DFT results

Calculations on an I atom (in I3Ti; bonded to Ti) of reacted TiI4 (split into I3Ti (on Hf and O) and I (on Hf)) on pristine (-111) facet of m-HfO2 (θ = 0.76 nm⁻²) with r²SCAN on r²SCAN+rVV10 geometries (remark: other products may be lower) yield a net Bader charge of the iodine atom in the ground state of -0.50 e, a final-state Bader charge of I, including the core-hole charge of 0.12 e and a gain in QTAIM electron population of the adsorbate due to the core hole (exaggerates the charge transfer) of 0.31.
Calculations on I migration by the interstitial mechanism in RuSi (Pm-3m) (at rest I takes a site of Si and pushes that atom out, at the highest saddle for diffusion in three dimensions, I next to 6 Si and 6 Ru, host Si displaced off the lattice sites) with r²SCAN yield a net Bader charge of iodine of -0.08 e and a volume of the I atom's Bader basin of 16.7 Å3.
With r²SCAN on r²SCAN+rVV10 geometries, we obtain for an I atom (bonded to Ti, and to Al of the surface; I-Ti 2.88 Å, I-surface Al 2.61 Å) of intact adsorbed TiI4 on bare alpha-Al2O3 (0001) (θ = 0.73 nm⁻²) (remark: partly dissociated, with a bond stretched by over 18%; at best metastable, as a reacted form is lower) a net Bader charge of the iodine atom in the ground state of -0.61 e, a final-state Bader charge of I, including the core-hole charge of 0.04 e and a gain in QTAIM electron population of the adsorbate due to the core hole (exaggerates the charge transfer) of 0.22.